formula & space group & system & functional & remark & result & lab value \\
\hline
CdI2-type SnSe$_{2}$ & - & zinc-on-tin substitution, on 1 of 9 sublattice sites & hybrid DFT (HSE06) & - & theoretical largest eigenvalue gap in the neighborhood of the Fermi level 0.973 eV; theoretical HOMO-LUMO energy gap ΔE$_{HL}$ 0.000 eV & undoped SnSe2 (CdI2 type (C6), P-3m1): band gap = 1.0 eV (indirect) \\
La3NbO7 & Cmcm & - & PBE0 & - & theoretical largest eigenvalue gap in the neighborhood of the Fermi level 5.226 eV; theoretical HOMO-LUMO energy gap ΔE$_{HL}$ 5.226 eV & La3NbO7 (phase not stated): band gap = 3.9 eV (powder) \\
ilmenite-type CdSnO$_{3}$ & - & rhodium-on-tin substitution, on 1 of 8 sublattice sites & RS-DDH & doubtful: the run may have ended in a false, metastable or unconverged electronic or spin state & theoretical largest eigenvalue gap in the neighborhood of the Fermi level 1.224 eV; theoretical HOMO-LUMO energy gap ΔE$_{HL}$ 0.000 eV; maximum spin magnetic moment on a single atom 0.552 Bohr magnetons & undoped CdSnO3 (ilmenite, R-3): band gap = 3.07 eV \\
monoclinic O8 Sn1 Ti3 & P2 & nitrogen-on-oxygen substitution (site 2 of 4), on 1 of 32 sublattice sites & r2SCAN+D3(BJ)-ATM & - & theoretical largest eigenvalue gap in the neighborhood of the Fermi level 1.458 eV; theoretical HOMO-LUMO energy gap ΔE$_{HL}$ 1.458 eV & - \\